First-principles data

1. c-silicon, vacancy–O defect pair (V_Si–O_i), charge +1, spin 1/2, about C2v symmetry, nucleus: Si with 4 Si at 2.36 to 2.37 Å, 5.76 Å from the atom with the most spin, mean of 2 alike: PBEsol on HSE06 geometries (remark: another electronic state than HSE06's; the isotropic part lacks core polarization) isotropic ²⁹Si hyperfine coupling a -2.89 MHz, axial ²⁹Si hyperfine coupling b (A∥ = a + 2b) -0.33 MHz